Computed values

Q: What does DD-PBE0 + transition-state theory with r2SCAN prefactors give for an O vacancy with two H inside, in amorphous InZnO (cation ratio In:Zn = 1:2) (avg. over sites) (remark: a learned potential made the glass; not checked against measurements; a larger cell would probably lower r2SCAN's barrier at some sites)?
A: The log10 k, k in s⁻¹, for the lowest-barrier conversion of two H on metals into one H on metal and one hydroxyl, charge state 0, 100 °C is -1.6.

Task: estimate the DD-PBE0 on HSE06 geometries result for the Cr_i–In_Si complex in Si (silicon) (charge +1, spin 2, about Cs symmetry, nucleus: Cr with 9 Si at 2.52 to 2.85 Å and 1 In at 2.61 Å, part of the defect and with the most spin).
Answer: Voronoi spin population of the atom 3.505 electrons

Q: What does RPBE give for a single W adatom on Zn-substituted Ru(0001) (Zn in 1/4 of the top layer) (remark: not checked against measurements; the added element's arrangement is assumed)?
A: The lowest-barrier direction's hop activation energy is 1.752 eV.

Q: What does RPBE//rev-vdW-DF2 give for cleavage of chlorine from surface-bound AlH2Cl, with AlH2 and Cl both staying adsorbed, on NiAl(100) terminated by aluminum (remark: this method puts whole depositions too far uphill)?
A: The reaction energy at infinite separation of the adsorbed species is -0.10 eV.

Q: What does TASK give for O_i near the a-HfO2/1L-MoS2 interface (0.4 Å into the monolayer MoS2 from interface 1, bonded to 3 Hf at charge +1, bonded to 3 Hf at charge -2) (remark: one site in one model; includes a wider rearrangement of the stack; the defect moves or rebonds away from this site; not converged with the cell's size; its depth differs with its charge; the same calculation in HSE06 missed its lab check)?
A: The effective U for charge state 0 is 3.96 eV and the effective U for charge state -1 is -2.42 eV.

Q: What does LAK on r2SCAN geometries give for an O atom (bonded to 1 Ga and 2 Zn at 1.81 to 1.98 Å) in amorphous In-Ga-Zn-O (In:Ga:Zn = 2:1:3) (quenched sample no. 7, free of defects) (remark: such values missed their lab check; a learned potential made the glass)?
A: The electric quadrupole coupling constant C_Q of the O-17 nucleus is 3.00 MHz.

Task: estimate the HSE06 on r2SCAN+rVV10 geometries result for ZrO2 in the polar orthorhombic Pca2_1 structure with Mg replacing 3.12% of the cations and O vacancies on 1.56% (compensating) and 1.56% (uncompensated) of the O sites (unstressed, a single quasi-random Zr31MgO62 supercell, uniform P reversal in which polar and spacer layers trade places) (remark: not checked against measurements).
Answer: polarization switching barrier 38.3 meV per formula unit

Task: estimate the r2SCAN+rVV10 on r2SCAN geometries result for one impact of a neutral 25 eV Ar atom on hydroxylated monoclinic HfO2(-111), with 2.3 terminal OH and 2.3 bridging OH per nm², after 4.6 exchanges per nm² of OH for F (incident along the normal, aimed at a point 0.1 Å from the highest Hf atom, on a line that passes 1.88 Å from F 0.6 Å above the top and 0.10 Å from Hf 0.4 Å below the top, slab at 0 K) (remark: not checked against measurements; one trajectory, not a mean; too near zero to tell its sign).
Answer: reaction energy for initial slab + free projectile → relaxed slab + outgoing species at rest 0.03 eV

Q: What does rev-vdW-DF2 give for Ni(iPr-dad)2 adsorbed on Al-terminated Ni2Al3(10-11) (iPr-dad: 1,4-diisopropyl-1,4-diazabutadiene) (remark: this method missed its lab check)?
A: The adsorption energy E_ads (negative = bound) is -2.54 eV and the formation energy (reference phases: Ni(s), CH4(g), NH3(g), H2(g)) is 13.21 eV.

Task: estimate the DFT-PBEsol result for the solute Ag on the (111) surface of Al in Fm-3m (unreconstructed, with the B step (close-packed, with a triangular microfacet), on the vicinal (332) surface with terraces 13.1 Å wide, one Ag per 8.5 Å of step, with Ag as an adatom on the terrace, in an fcc hollow).
Answer: vertical distance above the unrelaxed terrace plane 1.89 Å and shortest Ag-Al interatomic distance 2.55 Å

Q: What does r2SCAN+rVV10 give for rutile-type TiO2 with 1 Lu on the Ti sublattice and 1 F on the O sublattice per 16-formula-unit cell (minimum-energy configuration among those examined, no residual stress, sp. gr. Cm, rutile parent-cell axes (a ≤ b)) (remark: not checked against measurements; the rutile cell can't hold a distortion that may lower it; the cell is polar, so this may be a frozen ferroelectric's response; undoped rutile TiO2 comes out much too soft; includes local shifts around the defects)?
A: The ionic polarization P_ion (nominal charges) is 3.2 μC/cm2.

Q: What does r2SCAN-D4//ωB97X-D3(BJ) give for the gas-phase dissociative ionization e⁻ + Sc(NMe2)2(OH) → Sc(NMe2)(OH)⁺ + NMe2 + 2 e⁻ (remark: not checked against measurements)?
A: The thermochemical threshold at 0 K is 8.97 eV.

Task: estimate the HSE06 on r2SCAN+rVV10 geometries result for zinc-blende-type Al0.75Sc0.25N alloyed with Ca and Zr at cation fractions of 8.33% and 8.33%, respectively (0 GPa, Al28Sc12Zr4Ca4N48 quasirandom supercell, single configuration) (remark: not checked against measurements).
Answer: E_VBM − E_VBM(wurtzite), aligned at the anions -0.14 eV and conduction band minimum relative to that of the wurtzite phase, anion-aligned -0.26 eV

Task: estimate the r2SCAN + T-matrix and Boltzmann transport result for P_i in GaN (gallium(III) nitride) (uncharged defect with 1 unpaired spin, mean over directions) (remark: this method missed its lab check; leaves out scattering by the defect's spin or reorientation).
Answer: 300 K lattice thermal conductivity at a defect density of 1E17 cm-3 240 W m⁻¹ K⁻¹, lattice component of the thermal conductivity at 300 K with 1 × 10¹⁸ defects per cm³ 234 W m⁻¹ K⁻¹, kL (300 K, defect conc. 1e19 cm⁻³) 195 W m⁻¹ K⁻¹, κph (T = 300 K, N_def = 1 × 10²⁰ cm⁻³) 98.9 W m⁻¹ K⁻¹ and lattice thermal conductivity (LTC) with 1 × 10^21 defects/cm^3 at T = 300 K 33.8 W m⁻¹ K⁻¹

Task: estimate the PBEsol on r2SCAN geometries result for vacancy-mediated antimony diffusion in ZrSi2 (zirconium disilicide) in Cmcm (substitutional on the Si site, bound to V_Si, lattice parameters c < a < b) (remark: not checked against measurements; activation energies built on it missed their lab check).
Answer: barrier to migration parallel to the (010) plane 0.93 eV, upper bound on the migration barrier for three-dimensional diffusion 2.40 eV and highest saddle-point energy for solute jumps, relative to the most stable solute–vacancy pair 0.65 eV

Task: estimate the harmonic transition-state theory on r2SCAN+rVV10//rev-vdW-DF2 result for the loss of one Cl atom from adsorbed SiClF to the Co/Si-terminated CoSi2(110) surface, leaving SiF* and Cl* (remark: the same calculation in rev-vdW-DF2 missed its lab check on barriers).
Answer: lg(k_fwd/s⁻¹) at 200 °C 9.3, lg(k_fwd/s⁻¹) at 300 °C 9.9, lg(k_fwd/s⁻¹) at 400 °C 10.3 and log₁₀(k_−1/s⁻¹), reverse step, per site with θ = 1 for each reacting adsorbate, T = 300 °C 4.9

Q: What does r2SCAN+rVV10 give for the reaction PH2C(CH3)3(g) → PH2* + C(CH3)3* (dissociative adsorption; PH2 goes to the Ge rest atom and C(CH3)3 to the Ge adatom) at an adatom and the nearest rest atom (bare Ge and bare Ge) on clean Ge(111)-2×2 with adatoms (1.66 nm² cell) (remark: other bonds change too)?
A: The ZPE correction to the reaction energy, separated reactants → product is 0.00 eV.

Q: What does r2SCAN+rVV10 give for ZrO2 (polar orthorhombic, No. 29) doped with Al and V on 3.12% and 3.12% of the cation sites respectively (no applied stress, one quasirandom Zr30AlVO64 supercell, single-domain homogeneous reversal, Pbcm-mediated, O crossing from one side of the cation planes to the other)?
A: The average anion displacement relative to the cations is 0.780 Å and the average dynamical charge per anion along the switching path is -2.03 e.

Task: estimate the PBEsol on HSE06 geometries result for the Li_i–N_O complex in alpha-quartz silicon dioxide in P3_221 (charge -1, spin 1/2, about C1 symmetry, nucleus: Si with 4 O at 1.66 to 1.74 Å, with the most spin) (remark: this charge is never the stable one).
Answer: Voronoi spin population of the atom 0.451 electrons

Q: What does LAK on r2SCAN geometries give for a Ga atom (neighbours O at 1.83, 1.85, 1.88 and 1.93 Å; nearest metal Zn at 2.92 Å; 3.78 Å from the defect) at an O vacancy (charge +1; the missing O was bonded to 3 Ga; nearest metals Ga at 1.6 Å, Ga at 2.1 Å, Ga at 2.2 Å, Ga at 3.1 Å and Zn at 3.3 Å) in non-crystalline Ga-Zn oxide of metal composition Ga:Zn = 2:1 (remark: not checked against measurements; a learned potential made the glass; the isotropic part lacks core polarization; this form is never the stable one in HSE06)?
A: The isotropic hyperfine parameter for ⁶⁹Ga is 44.4 MHz, the ⁶⁹Ga principal hyperfine coupling (smallest in magnitude) is 41.0 MHz, the intermediate-magnitude ⁶⁹Ga A-tensor principal component is 41.2 MHz and the largest-magnitude ⁶⁹Ga A-tensor principal component is 51.0 MHz.

Q: What does binary-encounter-Bethe (BEB) theory on G0W0 levels//ωB97X-D3(BJ) give for gaseous SiCl (name: chlorosilylidyne radical) (remark: not checked against measurements)?
A: The electron ionization (EI) cross-section peak energy is 57 eV.

Q: What does RPBE on rescaled rev-vdW-DF2 geometries give for an interstitial O atom just below the stepped (211) surface of rhodium (most favorable subsurface site in the top 2.15 Å for the most weakly adsorbed atom at a coverage of 9.9 O atoms per nm² (7 per supercell), the rest left on the surface) (remark: the same calculation in rev-vdW-DF2 missed its lab check on pure metals; metastable, as a structure with another adatom moved lies lower)?
A: The energy difference ΔE with respect to O at the surface adsorption site is 1.37 eV.

Q: What does PBEsol on HSE06 geometries give for Bi on Al's site in alpha-Al2O3 in R-3c (charge -1, spin 1/2, about C3 symmetry)?
A: The spin population summed over all Al atoms is 0.06 electrons, the spin population summed over all Bi atoms is 0.45 electrons and the spin population summed over all O atoms is 0.48 electrons.

Q: What does DFT-HSE06 give for vanadium on the germanium site in rutile germania in P4_2/mnm (net spin moment: 1 μB for charge 0, 2 μB for charge -1) (remark: such values missed their lab check)?
A: The PL FWHM (0 K, hole capture, initial charge -1) is 0.64 eV.